Computed values

Task: estimate the r²SCAN result for Th2Sn in P6_3/mmc.
Answer: modulus of rigidity 38 GPa and E 98 GPa

Q: What does r2SCAN+rVV10 give for AlSiSe3 in R-3?
A: The calculated smallest direct gap is 2.65 eV.